Simulation summary

Q: What does DFT-r2SCAN give for K2Co4AsTe3 [Amm2]?
A: The net magnetic moment μ is 0.00 μ_B/atom.

Q: What does DFT-r2SCAN give for Al₈Si₁₅As₉ [P3m1]?
A: The net magnetic moment μ is 0.00 μ_B/atom.

Task: estimate the DFT-PBEsol result for Al₂WCN₂ [P3m1].
Answer: net magnetic moment μ 0.00 μ_B/atom

Q: What does DFT-r2SCAN give for K₃OsN₃ [P6₃/m]?
A: The net magnetic moment μ is 0.00 μ_B/atom.

Task: estimate the DFT-r2SCAN result for Cu2HgSiSe4 [I-42m].
Answer: net magnetic moment μ 0.00 μ_B/atom

Q: What does DFT-PBEsol give for Ba₄Bi₃HgO₁₂ [R3̄c]?
A: The net magnetic moment μ is 0.00 μ_B/atom.

Q: What does r2SCAN+rVV10 give for Ta₅Se₈ [P6₃/mmc]?
A: The net magnetic moment μ is 0.10 μ_B/atom.

Task: estimate the DFT-r2SCAN result for Ni₁₅Zn₄As [P4/mmm] (remark: the magnetic order is undecided).
Answer: net magnetic moment μ 0.30 μ_B/atom

Q: What does DFT-r2SCAN give for YRuSi₃ [Cmmm]?
A: The net magnetic moment μ is 0.00 μ_B/atom.

Q: What does DFT-HSE06 give for SiSe2 [I-42d]?
A: The net magnetic moment μ is 0.00 μ_B/atom.

Task: estimate the DFT-PBEsol result for TiTa₃ [R3m].
Answer: net magnetic moment μ 0.00 μ_B/atom

Q: What does r2SCAN+rVV10 give for Ge2Te3 [C2]?
A: The net magnetic moment μ is 0.00 μ_B/atom.